First-principles data

We ran r2SCAN+rVV10 on Hg2PBrCl (C2/m, #12) and found that its distance to the next valence band is 0.32 eV.
We ran r2SCAN+rVV10 on Na7In3Se8 (P-1, #2) and found that its distance to the next valence band is 0.04 eV.
When tellurium(VI) oxide (Pnna, #52) is calculated with DFT-r2SCAN, the distance to the next valence band is 0.18 eV.
We ran r2SCAN+rVV10 on Sr2GeS4 (Pnma, #62) and found that its distance to the next valence band is 0.00 eV.
We ran DFT-r2SCAN on K4UO2(PO4)2 (P4_2/nmc, #137) and found that its distance to the next valence band is 0.00 eV.
We ran DFT-r2SCAN on Rb3AcV2O8 (P-3m1) and found that its distance to the next valence band is 0.00 eV.
We ran r2SCAN+rVV10 on Bi3GaS6 (Cmc21) and found that its distance to the next valence band is 0.00 eV.
We ran DFT-r2SCAN on Ba2ScAlO5 (Cm, #8) and found that its distance to the next valence band is 0.05 eV.